Computed values

crystal & space group & case & method & remark & result \\
\hline
4H-SiC & - & B-Sc pair (B$_\text{C}$–Sc$_\text{Si}$), 4H polytype, charge -1, spin 1/2, on the hexagonal site of C and the quasi-cubic site of Si, about Cs symmetry, nucleus: Si with 3 C at 1.88 to 1.89 Å and 1 B at 1.90 Å, 1.9 Å from the atom with the most spin, mean of 2 alike & PBEsol on HSE06 geometries & the isotropic part lacks core polarization & Si-29 contact hyperfine constant 21.4 MHz; A$_{dip}$(²⁹Si) (A∥ = A$_{iso}$ + 2A_dip) 0.42 MHz \\
decomposition of *HCOOH to *HCO and *OH on CO-modified Mo(110) (CO coverage 10.7 nm⁻²) & - & in-plane cell area 1.12 nm² & harmonic transition-state theory on RPBE//rev-vdW-DF2 & the barrier may be too high, as the path starts above the reactants' lowest state & log10 of the reverse reaction rate per site in s⁻¹ at unit coverages and 300 °C -0.6 \\
the reaction H2O* → OH* + H* on Ru(10-15) precovered with 5.9 C2H5 per nm² & - & 1.35 nm² cell & optB88-vdW//rev-vdW-DF2 & the same calculation in rev-vdW-DF2 missed its lab check on clean surfaces' barriers; the layer has a lower arrangement that the search missed; the search may have missed a lower arrangement of the layer; it binds differently on the clean surface & transition-state energy relative to that on the clean surface, both referenced to the gas phase 0.63 eV \\
EtSH adsorbed on α-quartz SiO2(10-10) with 7.6 vicinal silanols per nm² & - & coverage 0.76 per nm², intact & r²SCAN+rVV10 & - & q$_{ads}$ (Bader, net) 0.07 e; adsorption-induced vacuum level shift -0.31 eV \\
zinc-blende CdTe & F-43m & Ir on Cd's site & HSE06 & - & d$_{min}$(Ir–Te), q = +2 2.56 Å; off-center displacement of Ir (charge state +2) 0.05 Å; d$_{min}$(Ir–Te), q = +1 2.57 Å; off-center displacement of Ir (charge state +1) 0.27 Å \\
amorphous multicomponent oxide with In, Ga and Zn cations in a mole ratio of 1:2:1 & - & Ga atom (neighbours O at 1.83, 1.86 and 1.92 Å; H at 1.54 Å; nearest metal In at 3.09 Å; 1.54 Å from the defect) at an O vacancy holding two H (charge 0; as two H on metals; the missing O was bonded to 2 Ga and 1 Zn; nearest metals Ga at 1.7 Å, Zn at 2.6 Å, Ga at 2.6 Å, Ga at 3.1 Å and Ga at 3.1 Å) & HSE06 ΔSCF on r²SCAN geometries & not checked against measurements; a learned potential made the glass; includes a lasting rearrangement of the glass & ΔBE(Ga 2p) relative to the Ga mean in the defect-free film 0.18 eV \\
cleavage of one H atom from adsorbed SiH$_3$Br to form SiH$_2$Br* and H* on the Sc/Si termination of ScSi(010) (axes chosen so that c < a < b) & - & - & rev-vdW-DF2 & not checked against measurements; a bond is so stretched that an adsorbate may be little more than its pieces & reaction energy relative to isolated adsorbed species, without coadsorbate interactions -0.67 eV \\
the aqueous cleavage of the Si-O bond of SiF3-OSiF3 (a cluster model of SiO2) by HF2⁻ & - & 3 further explicit waters, etchant at 1 mol/L, associative path & ωB97M-V/C-PCM//B3LYP-D4 & this method missed its lab check; no saddle was found, so a constrained structure stands in for it & ΔG‡(TS1) vs. separated reactants (Si–F formation, 25 °C) 30.2 kJ/mol \\
bare InP (110) substrate & - & N atom (in C2H6N; bonded to 2 C, and to P of the surface) of reacted Sn(NMe2)4 (split into C6H18N3Sn (on In) and C2H6N (on P)), adsorption density 0.68 nm⁻² & r²SCAN ΔSCF on r²SCAN+rVV10 geometries & its lab check passed, but had no case like this; other products may be lower & E$_B$(N 1s) (adsorbate-free surface E$_{vac}$ = 0, calibrated to one experimental line) 403.78 eV \\
amorphous multicomponent oxide with In, Ga and Zn cations in a mole ratio of 1:3:2 & - & Ga atom (bonded to 4 O; 3.28 Å from the defect) at an O vacancy (charge +2; the missing O was bonded to 2 Ga and 1 Zn; nearest metals Ga at 1.9 Å, Zn at 2.6 Å, Ga at 2.6 Å, Ga at 3.3 Å and Zn at 3.4 Å) & r²SCAN & not checked against measurements; a learned potential made the glass; without the cell's charged background, about 0.2 eV higher per unit of positive charge; with the core hole its sign may differ & Ga 1s binding energy shift in the initial-state approximation, relative to the Ga mean in the pristine film 0.09 eV; initial-state ΔBE(Ga 1s) vs. the same atom without the defect 0.09 eV \\
Li/Al co-substituted wurtzite ZnO with cation-site fractions of 16.7% Li and 16.7% Al & - & fully relaxed, single Zn$_{32}$Li$_8$Al$_8$O$_{48}$ SQS & HSE06 on r²SCAN+rVV10 geometries & this method missed its lab check & theoretical electronic band gap (counting any defect levels) 2.64 eV \\
amorphous InGaZnO4 with 6.9 OH per nm² & - & O atom (in BClHO; bonded to H and B; donating an H bond to O) of the adsorbed product of the step O-BCl2* + H2O → O-BCl(OH)* + HCl (earlier: BCl3 binds at O-H and loses Cl as HCl), coverage 0.86 per nm² & PBEsol ΔSCF on r²SCAN+rVV10 geometries & its lab check passed, but had no case like this; one small patch, and a learned potential made the glass; the surface is metastable, as it has a lower form; the product may have lower forms & E$_B$(O 1s) (adsorbate-free surface E$_{vac}$ = 0, calibrated to one experimental line) 536.74 eV; O 1s chemical shift referenced to the substrate's own O 1s line 2.10 eV \\
Si$_3$H$_8$ adsorbed on a silicon-terminated TaSi$_2$(10$\bar{1}$2) slab precovered with 7.9 chlorine atoms per nm² & - & in-plane cell area 1.53 nm² & optB88-vdW//rev-vdW-DF2 & the same calculation in rev-vdW-DF2 missed its lab check on clean surfaces; the surface itself rearranges; the layer rearranges into a lower form than its reference; an adsorbed state may be short-lived; it may split as it lands; may include a further rebuilding of the surface & E$_{ad}$ (negative = bound) -0.56 eV \\
amorphous Ta2O5 with 4.7 OH per nm² & - & Hf atom (in C6H17HfN2O; bonded to 2 N and O, and to 2 O of the surface) of the adsorbed product of the step O-Hf(NEtMe)3* + H2O → O-Hf(NEtMe)2(OH)* + HNEtMe (earlier: Hf(NEtMe)4 binds at O-H and loses NEtMe as HNEtMe), coverage 0.79 per nm² & r²SCAN ΔSCF on r²SCAN+rVV10 geometries & not checked against measurements; one small patch, and a learned potential made the glass; the surface is metastable, as it has a lower form; the product may have lower forms; less sure for a transition metal in a compound & hafnium 4f7/2 photoemission binding-energy shift ΔE$_b$, referenced to Hf bound to 4 N in tetrakis(ethylmethylamino)hafnium gas 0.31 eV; Hf 4f7/2 ΔBE (initial state) relative to Hf bonded to 4 N in gaseous tetrakis(ethylmethylamino)hafnium 0.92 eV; final-state term of the Hf 4f7/2 CLS (total minus initial-state part) relative to Hf bonded to 4 N in gaseous TEMAH -0.61 eV \\
cubic diamond (C) & - & Cl on a lattice site (Cl$_\text{C}$), total magnetic moment 1 μB for q = +2 and 2 μB for q = +1 & HSE06 & the spin is unsure; such values missed their lab check & reorganisation energy λ for q = +2, starting at the q = +1 equilibrium geometry 0.55 eV; mean number of phonons emitted (Huang–Rhys factor) on relaxing in charge state +2 from the charge +1 geometry 6.8; effective vibrational energy ħΩ of the charge +2 state along the +2/+1 configuration coordinate 81 meV; reorganisation energy λ for q = +1, starting at the q = +2 equilibrium geometry 0.66 eV; mean number of phonons emitted (Huang–Rhys factor) on relaxing in charge state +1 from the charge +2 geometry 8.9; effective vibrational energy ħΩ of the charge +1 state along the +2/+1 configuration coordinate 75 meV \\
monoclinic HfO$_2$ ($\bar{1}$11) slab, initially bare and then modified by exchanging O for 2 F (3.1 per nm²) & - & recoil ejection of Hf from the surface, 0 K, 1.31 nm² cell, Hf kicked outward along the normal, 4 Hf-O and 3 Hf-F bonds to the surface, 1.78 Å below the topmost atom & HSE06 on r²SCAN geometries & not checked against measurements & rigid dissociation energy for loss of neutral Hf (no atoms relaxed) 26.23 eV \\